Simulation summary

When the gas-phase ligand exchange Pt(CH3)2(cod) + BH3 → PtH(CH3)(cod) + BH2CH3 (cod: 1,5-cyclooctadiene) is calculated with ωB97X-D3(BJ), the r_Pt–H (new bond in product 1) is 1.59 angstrom, the first-product Mayer bond order for the newly created Pt–H bond is 0.92, the net atomic charge of Pt in the first product by Hirshfeld partitioning is 0.27 e, the newly formed B–C bond distance in product 2 is 1.56 angstrom, the B–C Mayer bond order in the second product (new bond) is 1.16 and the Hirshfeld partial charge q(B) in the second product is 0.18 e.
When the gas-phase ligand exchange Pt(MeCp)(CH3)3 + AlH3 → PtH(CH3)3 + AlH2(MeCp) is calculated with ωB97X-D3(BJ) (remark: a species has a lower, rearranged form), the r_Pt–H (new bond in product 1) is 1.64 angstrom, the first-product Mayer bond order for the newly created Pt–H bond is 0.82 and the net atomic charge of Pt in the first product by Hirshfeld partitioning is 0.46 e.
We ran ωB97X-D3(BJ) on the metathesis reaction PtCl2(CO)2 + AlH3 → PtHCl(CO)2 + AlH2Cl in the gas phase and found that its r_Pt–H (new bond in product 1) is 1.58 angstrom, its first-product Mayer bond order for the newly created Pt–H bond is 0.85, its net atomic charge of Pt in the first product by Hirshfeld partitioning is 0.22 e, its newly formed Al–Cl bond distance in product 2 is 2.10 angstrom, its Al–Cl Mayer bond order in the second product (new bond) is 1.18 and its Hirshfeld partial charge q(Al) in the second product is 0.52 e.
When gaseous PtH2⁺ (doublet, cation of: platinum dihydride) is calculated with ωB97X-D3(BJ), the Pt–H distance (center to ligand) is 1.515 angstrom and the θ(H–Pt–H) is 81 °.
When gaseous PtHMe(cod) (cod: 1,5-cyclooctadiene) is calculated with PBE0-D3(BJ), the r(Pt-H) between the central atom and the ligand is 1.582 angstrom, the shortest center-to-ligand Pt-C distance is 2.051 angstrom, the longest Pt–C coordination distance at the Pt center is 2.251 angstrom, the IAO net atomic charge on the central platinum atom is 0.64 e and the Bader charge of the central Pt atom is 0.31 e.